When a free-standing (100) slab of polar orthorhombic (Pca21) ZrO2 with 6 cation layers (polarization along c, 1×2 supercell of 51 Å², unpassivated, 1 Nb on Zr sites and 1 N on O sites, dopants at the surface cation layer) is calculated with r²SCAN+rVV10 (remark: this method missed its lab check; the doped film is only metastable with the dopants in the middle), the E_seg, energy with the dopant at the segregated site minus that with it at the film center is -0.699 eV per Nb.